Formula & Symmetry & System & Theory & Remark & Result \\
\hline
InGaZnO$_4$ (amorphous, quench rate = 270 K/ps) & - & In atom (bonded to 5 O at 2.03 to 2.27 Å), defect-free, quenched sample 6 & HSE06 on r²SCAN geometries & such values missed their lab check, which had only other elements; a learned potential made the glass & quadrupole coupling constant C_Q of ¹¹⁵In -254 MHz \\
elementary step *IrCl(CO)$_3$ + *H → *Ir(CO)$_3$ + *HCl on the Si-terminated (011) surface of IrSi (b < a < c setting) & - & - & RPBE//rev-vdW-DF2 & this method puts whole depositions too far uphill & reaction energy at infinite separation of the adsorbed species 0.56 eV \\
Ge(001)-(2×1):H surface, apart from the reacting sites & - & reaction SiCl4(g) → SiCl3* + Cl* (dissociative adsorption) at the two atoms of one dimer (bare Ge and bare Ge), 2.56 nm² cell & HSE06-D3(BJ)//r²SCAN+rVV10 with a ωB97M-V cluster correction & not checked against measurements & adsorption energy of the reactant before it reacts (negative values mean binding) -0.59 eV; E(product) − E(separated reactants) -1.94 eV \\
zirconia & P4$_2$/nmc, no. 137 & Cl incorporated on the O sublattice & DD-RSH-CAM & - & distance between Cl and its nearest neighbor Zr in the +1 charge state 2.43 Å; off-centre displacement of the Cl atom at charge +1 0.06 Å; distance between Cl and its nearest neighbor Zr in the -1 charge state 2.40 Å; off-centre displacement of the Cl atom at charge -1 0.29 Å \\
gas-phase dissociative electron attachment e⁻ + Ni(dmap)2 → Ni(dmap)⁻ + dmap & - & dmap: 1-dimethylamino-2-propoxo & ωB97M-V//ωB97X-D3(BJ) & not checked against measurements; the double hybrid and the other functionals disagree; a ground state's spin is unsure & minimum energy thermochemically required for the reaction at 0 K 4.25 eV \\
an isolated pair of neutral Cd and Tl atoms & - & lowest electronic state found, head-on collision, by centre-of-mass energy & scalar-relativistic MP2 & not checked against measurements; lacks spin-orbit coupling, which matters here & distance of closest approach at 1 eV 2.335 Å; distance of closest approach at 3 eV 2.107 Å; distance of closest approach at 10 eV 1.828 Å; distance of closest approach at 30 eV 1.569 Å; distance of closest approach at 100 eV 1.284 Å \\
a free-standing (101) film of 8 cation layers cut from polar orthorhombic (Pca21) Hf0.5Zr0.5O2 & - & polar axis c, Hf and Zr in alternate planes, with 1 × (O replaced by NH) on each face per 37 Å² cell & r²SCAN on r²SCAN+rVV10 geometries & not checked against measurements; sensitive to the arrangement of H & vacuum level difference between the polar faces (positive minus negative) -1.61 eV \\
amorphous HfO2 & - & one N2 molecule, at one cell's bottleneck, in a ring of 5 Hf and 5 O atoms, centred 1.69 Å from the nearest atom of the undisturbed glass, closest contact N to O 2.11 Å, at the transition state & r²SCAN+rVV10 & a learned potential made the glass; bonds of the glass change; for the intact gas, which may also react with the glass; a lower path may be missing & ω$_{harm}$ of the guest (highest mode, fixed host) 2320 cm-1; 2nd highest harmonic eigenfrequency of the guest with the glass immobilised 490 cm-1; harmonic vibrational frequency of the guest's 3rd highest mode with the glass atoms frozen 410 cm-1; 4th largest harmonic wavenumber of the guest species with the host immobilized 280 cm-1; 5th largest harmonic wavenumber of the guest species with the host immobilized 250 cm-1 \\
amorphous SiO2 with 4.1 OH per nm² & - & reaction [C2H5O]* + MoOCl4 → Cl* + [C2H5O]MoOCl3 at a full inhibitor layer of ethanol (bound by EtOH + OH* → C2H5O* + H2O; 3.4 per nm²), 1.45 nm² cell & r²SCAN+rVV10 & an unconfirmed saddle; one patch of a glass that a learned potential made; the slab has a lower form & r‡(Mo–O) for the reacting atoms 1.95 Å; r‡(Cl–Si) for the reacting atoms 2.20 Å; r‡(Mo–Cl) for the reacting atoms 2.67 Å; r‡(O–Si) for the reacting atoms 2.32 Å \\
reaction Ti(CH2)(CH3)Cp2* → Ti(CH3)Cp2* + CH2* on Al-terminated Al3Ti(110) & - & - & RPBE//rev-vdW-DF2 & no saddle was found on the path & energy barrier of the proposed pathway from the adsorbed reactant 0.18 eV \\
amorphous InGaO_x (In/Ga = 1/5) & - & O atom (bonded to 1 In and 2 Ga; 2.70 Å from the defect) at interstitial H (charge -1; as a hydroxyl; nearest metals Ga at 2.6 Å, Ga at 2.6 Å, Ga at 2.7 Å, Ga at 2.8 Å and Ga at 2.8 Å) & r²SCAN & such values missed their lab check; a learned potential made the glass; metals trap two of the electrons, and in HSE06 such forms are almost never as stable as charge +1; includes a lasting rearrangement of the glass & C_Q(¹⁷O) 7.01 MHz; electric field gradient asymmetry parameter 0.19 \\
amorphous In-Ga-Zn-O (In:Ga:Zn = 3:1:2) & - & Zn atom (bonded to 4 O at 1.93 to 2.15 Å), defect-free, quenched sample 3 & r²SCAN with semicore states & such values missed their lab check; a learned potential made the glass & ⁶⁷Zn quadrupole coupling constant (C_Q) -28.6 MHz \\
gaseous SnF(OH) & - & name: fluoro(hydroxo)tin & ωB97M-V//ωB97X-D3(BJ) & not checked against measurements & vertical ionisation energy (VIE) 10.64 eV; adiabatic ionization energy (AIE) 10.23 eV; vertical electron affinity 0.57 eV; adiabatic electron affinity (AEA) 0.76 eV; anion VDE 0.88 eV \\
bare GaAs(110) & - & recoil ejection of As from the surface, kick along the outward normal to the As atom, which has 3 As-Ga bonds to the surface and is outermost, 1.35 nm² cell at 0 K, one trajectory after a recoil of 7.916 eV & r²SCAN molecular dynamics & - & net potential-energy increase ΔE$_p$ after 152.2 fs 6.47 eV; net potential-energy increase ΔE$_p$ after 206.05 fs 6.70 eV \\
polar o-phase (Pca21) HfO$_2$ containing uncompensated O vacancies at a site concentration of 1.56% & - & (111) film at +2% biaxial strain, Hf32O63 cell & GGA-PBEsol & not checked against measurements & tr(ε^S)/3 (static, relative) 24.7; static dielectric constant normal to the film at fixed strain 23.0; average high-frequency dielectric constant ε$_∞$ 5.32; static dielectric constant along the long a axis at fixed strain 21.4; clamped static relative permittivity along b 27.4; ε$_{33}$^S (static, polar axis c) 25.3 \\
antipolar orthorhombic (Pbca) Hf0.5Zr0.5O2 with In on 3.12% of the cation sites and Ta on 3.12% of the cation sites & - & stress-free, one quasi-random Hf15Zr15InTaO64 cell & r²SCAN & not checked against measurements & smallest pseudocubic lattice constant 5.023 Å; second-longest pseudocubic lattice parameter 5.080 Å; maximum pseudocubic lattice parameter 5.246 Å \\
amorphous GaZnO_x (Ga/Zn = 5/1) & - & O atom (bonded to 1 Ga and 3 Zn; 2.28 Å from the defect) at interstitial H (charge +1; as a hydroxyl; nearest metals Ga at 2.5 Å, Ga at 2.5 Å, Zn at 2.5 Å, Zn at 2.5 Å and Ga at 2.6 Å) & LAK on r²SCAN geometries & such values missed their lab check; a learned potential made the glass; includes a lasting rearrangement of the glass & C_Q(¹⁷O) -1.91 MHz \\
porous OSG low-k dielectric (SiCOH) with Si:CH3 = 3:2 (represented by Si$_{27}$C$_{18}$O$_{45}$H$_{54}$) & - & reaction Si-O + HF → Si-F + H-O of one molecule with one Si-O bond, at one 1.62 Å bond picked as typical, with the attacked Si bonded to 3 O and 1 C, and the leaving O to 2 Si at an angle of 141° to the bond, with the molecule beside it, before it reacts & r²SCAN+rVV10 & the glass is a bond-switching model & atoms-in-molecules (AIM) charge on the Si undergoing attack 3.14 e; net atomic charge of the leaving O from Bader analysis -1.63 e; Bader charge on the F atom of the molecule -0.80 e; QTAIM charge of the transferred H atom 0.76 e \\
Cu(111) surface carrying 13.7 adsorbed sulfur atoms per nm², with no termination before adsorption & - & 0.66 nm² cell & r²SCAN+rVV10 & a rebuilt layer, which a real surface needn't reach & broken backbonds per supercell 44 \\
β-silicon carbide & - & carbon–silicon divacancy (V$_{C}$–V$_{Si}$), 3C polytype, charge -1, spin 1/2, about Cs symmetry, nucleus: C with 3 Si at 1.79 to 1.80 Å, 3.3 Å from the atom with the most spin, mean of 2 alike & r²SCAN on HSE06 geometries & in a test radical the isotropic part was over 25% off the all-electron value & isotropic HFCC for ¹³C 34.7 MHz; ¹³C anisotropic hyperfine parameter b (A∥ = a + 2b) 8.30 MHz \\
gas-phase reaction InH2(NEtMe) → InH(NEtMe) + H & - & - & a collision-limit estimate on ωB97M-V//PBE0-D3(BJ) & not checked against measurements & log10(k∞,max/s⁻¹) at 200 °C -16.8; log10(k∞,max/s⁻¹) at 300 °C -11.0; log10(k∞,max/s⁻¹) at 400 °C -6.9 \\
gaseous FeCp2 & - & name: bis(cyclopentadienyl)iron & ωB97M-V//ωB97X-D3(BJ) & - & cation energy change on optimisation from the neutral molecule's geometry -0.11 eV \\
an isolated pair of neutral Rb atoms & - & lowest electronic state found, relative to the separate atoms & scalar-relativistic CCSD(T) & not checked against measurements & two-body interaction energy at 3.5 Å separation -0.270 eV \\
clean Si$_{0.5}$Ge$_{0.5}$(001)-(2×1) at the in-plane lattice constant of Si (−2.0% strain) & - & reaction SiH3CH3(g) → SiH2CH3* + H* (dissociative adsorption; SiH2CH3 goes to the Si atom and H to the Ge atom) at the two atoms of one dimer (bare Si and bare Ge), 2.36 nm² cell & HSE06-D3(BJ)//r²SCAN+rVV10 & r2SCAN+rVV10 missed its lab check on barriers; one random arrangement of the alloy & activation energy from the adsorbed state 0.59 eV; energy of the transition state above the separated reactants -0.04 eV; energy barrier of the reverse step 2.00 eV; E$_a$,overall (largest energy increase from any state to a later one) 0.59 eV \\
amorphous In-Ga-Zn-O (In:Ga:Zn = 2:1:1) & - & O atom (neighbours Zn at 1.95 Å (which has 4 O), In at 2.22 Å (5 O), In at 2.22 Å (6 O), Zn at 2.34 Å (5 O)), defect-free, quenched sample 4, 1 eV broadening, energy scale calibrated to ZnO's measured peak & LAK with a full core hole on r²SCAN geometries & such values missed their lab check; a learned potential made the glass & O K-edge onset energy (σ = 0.25 Mb) 531.64 eV; E$_{centroid}$ (O K-edge XAS, 528–548 eV) 537.65 eV; photon energy of the 1st of 2 absorption maxima at the oxygen K edge 533.5 eV; O K-edge NEXAFS peak energy (2nd peak out of 2) 537.7 eV \\
CH$_2$NH on the mixed aluminum/rhodium-terminated RhAl (110) surface & - & - & rev-vdW-DF2 & - & change in zero-point vibrational energy (ZPVE) upon adsorption 0.06 eV; net adsorbate charge (Bader partitioning of the electron density) -0.75 e; adsorbate-induced work function change, one adsorbate per 1.01 nm² -0.42 eV; highest harmonic vibrational frequency of the adsorbate 3337 cm-1 \\
an extra Zn atom in amorphous SiO2 of ordinary density, built by bond switching & - & charge +1, mean over cells' lowest sites & r²SCAN & this method missed its lab check; the glass is a bond-switching model & separation of the zinc atom from its closest neighbor 2.13 Å \\
tetragonal (P4mm) BaTiO$_3$(001) sandwiched between short-circuited Al(001) electrodes & - & 17 cation planes thick, ending in TiO2, fcc Al strained to fit the film, abrupt single-domain model & TASK on r²SCAN+rVV10 geometries & not checked against measurements; carriers spilled into the film in r2SCAN+rVV10, so barriers and fields reflect a pinned band edge, not the interface & electric field across the film thickness (negative when opposing the polarisation) 0.0 MV/cm \\
the reaction MoO2Br* → MoOBr* + O* on Mo(111) & - & - & r²SCAN+rVV10//rev-vdW-DF2 & the same calculation in rev-vdW-DF2 missed its lab check & intrinsic activation energy of the surface step, from the adsorbed reactant 0.97 eV \\
the reaction Rh(acac)(cod)* → Rh(cyclo[CH2CH2CHCHCH2CHCHCH])(acac)* + H* on Rh(111) precovered with 2.5 CH3 per nm² & - & 1.57 nm² cell, acac: acetylacetonate, cod: 1,5-cyclooctadiene & r²SCAN+rVV10//rev-vdW-DF2 & the same calculation in rev-vdW-DF2 missed its lab check on clean surfaces' barriers; the search may have missed a lower arrangement of the layer; the slab's lower magnetic state isn't used & transition-state destabilization relative to the clean surface, both energies referenced to the gas (positive = less stable) 0.55 eV \\
bond scission of adsorbed RuH(PF$_3$) that gives RuH* and PF$_3$* on the Al-terminated (100) surface of RuAl & - & - & optB88-vdW//rev-vdW-DF2 & this method puts whole depositions too far uphill; an adsorbate has partly split & reaction energy at infinite separation of the adsorbed species 0.18 eV \\
gaseous SiH2(iPr) & - & name: dihydrido(isopropyl)silicon & binary-encounter-Bethe (BEB) theory on Hartree-Fock orbitals with an ωB97M-V threshold & not checked against measurements & peak electron-impact total ionization cross section (TICS) 12.3 Å²; electron ionization (EI) cross-section peak energy 68 eV \\